Simulation summary

Within r2SCAN with spin–orbit coupling + Boltzmann transport with a constant relaxation time, tetragonal dimolybdenum boride (after r2SCAN structural relaxation) (remark: the same calculation in r2SCAN missed its lab check on Hall coefficients for a constant mean free path; the lattice has imaginary phonons at 295 K in one or more functionals) is found to have an ordinary weak-field Hall coefficient at 295 K (negative if electron-like) (field along a) of -2.13 ×10⁻¹⁰ m³/C, an ordinary weak-field Hall coefficient at 295 K (negative if electron-like) (field along c) of -1.67 ×10⁻¹⁰ m³/C and an ordinary weak-field Hall coefficient at 295 K (negative if electron-like) (averaged over directions) of -1.98 ×10⁻¹⁰ m³/C.
Within PBEsol + Boltzmann transport with a constant mean free path, orthorhombic Ca1 Ga1 Pt1 (space group Pnma) (r2SCAN-optimized geometry with lattice parameters b < a < c) (remark: the same calculation in r2SCAN missed its lab check; the mean Hall coefficient's sign depends on the scattering that is assumed; so anisotropic that a polycrystal's value can lie far from the mean) is found to have an ordinary weak-field Hall coefficient at 295 K (negative if electron-like) (field along a) of 1.42 ×10⁻¹⁰ m³/C, an ordinary weak-field Hall coefficient at 295 K (negative if electron-like) (field along b) of -2.43 ×10⁻¹⁰ m³/C, an ordinary weak-field Hall coefficient at 295 K (negative if electron-like) (field along c) of 0.710 ×10⁻¹⁰ m³/C and an ordinary weak-field Hall coefficient at 295 K (negative if electron-like) (averaged over directions) of -0.099 ×10⁻¹⁰ m³/C.